Simulation summary

MS2 predicts that kyawthuite (SbBiO4) in C2/c has a computed band gap of 2.70 eV.
r²SCAN+SOC gives Cu4PdHf in F-43m, cubic a computed band gap of 0.00 eV.
MS0 predicts that TiGeSi in Cmmm (on the lattice of WGeSi) has a computed band gap of 0.00 eV.
DFT (r2SCAN) predicts that Al2GaScN4 in Cmmm, orthorhombic (under uniaxial strain of +1.2% in the [100] direction) has a computed band gap of 2.60 eV.
hybrid DFT (HSE06) gives langasite-type Ca3Ga3Si2TaO14 a computed band gap of 5.88 eV.
hybrid DFT (HSE06) predicts that HgMgS2 in R3m, rhombohedral has a computed band gap of 1.59 eV.
hybrid DFT (HSE06) predicts that CdNa2GeSe3S in Cm, monoclinic has a computed band gap of 2.43 eV.
DSH predicts that AuRb3CsI2Cl in Pm, monoclinic has a computed band gap of 4.89 eV.
hybrid DFT (HSE06) predicts that Fr2MoAgI6 in Fm-3m has a computed band gap of 1.59 eV.
hybrid DFT (HSE06) predicts that AlB4P3As2 in R3m, rhombohedral (at p = 1.5 GPa) has a computed band gap of 0.89 eV.
DFT (PBEsol) gives GePb2C2Sn in I-4m2, tetragonal a computed band gap of 0.00 eV.
M11 gives MgCd2WN4 in I-42m a computed band gap of 7.64 eV.
SG4 predicts that cubic perovskite YbCsCl3 in Pm-3m, cubic (under uniaxial strain of +1.6% in the [110] direction) (remark: 4f levels left out) has a computed band gap of 5.44 eV.
hybrid DFT (HSE06) predicts that LiTlCl2 in Cmcm (+3% biaxial strain in the (010) plane, other dimensions held) has a computed band gap of 4.38 eV.
hybrid DFT (HSE06) gives Ga5N2As2Sb in R3m, rhombohedral (under biaxial strain of +2% in the (0001) plane, other dimensions fixed) a computed band gap of 0.00 eV.
DD-RSH-CAM predicts that Cd2NaRbP2 in P4mm, tetragonal has a computed band gap of 0.94 eV.